DFT results

Crystal  Symmetry  System  Theory  Remark  Result
Sn2Si3C2Ge3  #160  -2.4% (0001) biaxial strain  PBE  -  cell volume per atom 19.3 A^3/atom
Sr3Ti2RuO9  #123  -  PBEsol  doubtful  cell volume per atom 11.8 A^3/atom
Cd2Zn3S3Se2  R3m  +3% uniaxial strain along [0001]  LDA  -  cell volume per atom 22.5 A^3/atom
CoC2N2S2  -  atomically thin sheet  HSE06  -  largest atomic spin magnetic moment 0.840 μB
R8 Ge  #148  +0.8% (0001) biaxial strain  PBE  -  energy difference ΔE with respect to the unstrained lattice 1.087 meV/atom; avg. in-plane stress (+ = tension) 0.997 GPa
wurtzite SiGe  P63mc  -1.2% uniaxial strain along [0001]  PBE  -  cell volume per atom 21.9 A^3/atom
VWC2  #25  -3% (001) biaxial strain  r2SCAN  -  cell parameter a 2.682 Å; unit-cell parameter b 2.788 Å; c 5.077 Å; calculated density 11.32 g/cc; mean nearest-neighbour distance 2.116 Å; minimum distance from W to its nearest neighbors 2.146 Å
HfZrTi2Se8  #21  -  r2SCAN  -  cell volume per atom 25.0 A^3/atom
In7GaAsSb7  R3m  +2.4% uniaxial strain along [0001]  PET-OMat-S (machine-learned potential)  -  cell volume per atom 35.4 A^3/atom
fluorite-type PtGa2  Fm-3m  -  rSCAN  -  E_form -0.64 eV/atom
InGaAlP3  #156  -  HSE06@PBE  -  calculated direct gap Eg,dir 1.917 eV
VO  I4/mmm  at 4 GPa  PBE  -  volume strain εV -2.092 %